DFT results

compound, symmetry, case, theory, remark, result, observed
CuYSe₂, P2/m, -, DFT (r2SCAN), -, magnetic moment 0.0 μB per atom, -
AgYSe₂, Pnma, As dopant on a Se site, "the study of a defect (r2SCAN+rVV10, against HSE06's band edges)", -, "defect's formation energy in mid-gap, under the growth that favours it 0.93 eV; peak energy of the acceptor's emission 1.72 eV; defect's classical barrier to capture 2.40 eV", -
"GaP, doped with 10^17 cm⁻³ Zn, grown at 500 °C with anion share 0.5 and 10^−1 bar of hydrogen, annealed at 475 °C", -, -, HSE (33% exact exchange) defect energies in mass action, an upper limit, log10 of the compensating charge per cm³ 12, -
NbNaF₆, R3̄, -, DFT (r2SCAN), -, electronic permittivity by r2SCAN 1.89, -
HO-Si-Si(O)-SH dimer configuration at ε = −1.7%, -, -, DFT (PBE), -, strain and crowding energy 0.99 eV per dimer; ionisation energy 4.75 eV, -
perovskite MgNaH₃, -, -, DFT (r2SCAN), -, density 1.53 g/cm³; energy above competing phases -17 meV/atom; cohesive energy 2.26 eV/atom, -
Zr₃N₄, P2₁/m, -, DFT (r2SCAN), -, density 5.56 g/cm³; cohesive energy 6.91 eV/atom, Zr3N4 (phase not stated): density 5.9 g/cm³
RuNiY₂, Pm3̄m, -, DFT (r2SCAN), -, volume 19 Å³ per atom, -
Ga₂Zr, Cmmm, -, DFT (r2SCAN), -, density 7.21 g/cm³; energy above competing phases 6 meV/atom; cohesive energy 4.41 eV/atom; states at Fermi level 0.31 per eV per atom, -
Al₂GaCu₂, P3̄m1, (101̄0)-oriented surface, DFT (r2SCAN), -, work function 4.6 eV, -
AlMo₅Si₉, I4, no spin, DFT (r2SCAN), -, theoretical band gap 0.0 eV, -
zircon-type HfSiO₄, -, -, DFT (r2SCAN), -, density 6.95 g/cm³; energy above competing phases -40 meV/atom; cohesive energy 7.18 eV/atom, density 6.97 g/cm³ (hafnon (zircon type))